Calculated properties

SrCu3Pd4O12 [#204] / DFT (r2SCAN) / elastic modulus c11: 291 GPa / elastic modulus c12: 162 GPa / elastic modulus c44: 56.4 GPa
LaCrRuP2 [#119] / DFT (r2SCAN) / nearest-neighbour Cr–P distance: 2.34 Å / nearest-neighbour Ru–P distance: 2.34 Å / nearest-neighbour La–P distance: 3.21 Å
LaZnAsN [#160] / DFT (r2SCAN) / nitrogen electric field gradient (V_zz): 2.57 ×10²¹ V/m² / quadrupole asymmetry parameter for nitrogen: 0.00 / absolute value of the nuclear quadrupole coupling constant of nitrogen: 1.27 MHz / frequency of the uppermost N NQR line: 0.951 MHz
RhCu4Au3 [I4/mmm] / DFT (r2SCAN) / rigidity modulus: 46.0 GPa / Young's modulus E: 127 GPa / Poisson ratio: 0.38 / density ρ: 14 g/cm3 / bulk modulus B: 170 GPa / universal elastic anisotropy index: 3.7